Calculated properties

Q: What does LAK on r²SCAN geometries give for an O atom (bonded to 2 Ga and 2 Zn; 2.91 Å from the defect) (the lower in coupling of 2 such) at an O vacancy holding one H (charge +1; as H on metal; the missing O was bonded to 3 Ga; nearest metals Ga at 1.6 Å, Ga at 2.7 Å, Ga at 3.2 Å, Ga at 3.4 Å and Zn at 3.4 Å) in amorphous Ga-Zn oxide (Ga:Zn = 2:1) (remark: such values missed their lab check; a learned potential made the glass)?
A: The oxygen-17 quadrupolar coupling C_Q is -3.74 MHz.

Q: What does r2SCAN give for an O atom (bonded to 2 Ga and 2 Zn; 2.49 Å from the defect) at an O vacancy holding one H (charge -1; as H on metal; the missing O was bonded to 1 Ga and 3 Zn; nearest metals Ga at 1.7 Å, Zn at 1.9 Å, Zn at 2.1 Å, Zn at 2.3 Å and Ga at 3.5 Å) in amorphous Ga-Zn oxide (Ga:Zn = 1:2) (remark: such values missed their lab check; a learned potential made the glass; metals trap two of the electrons, and in HSE06 such forms are almost never as stable as charge +1; the sign means little, as η is near 1)?
A: The oxygen-17 quadrupolar coupling C_Q is -2.14 MHz and the EFG asymmetry parameter η is 0.99.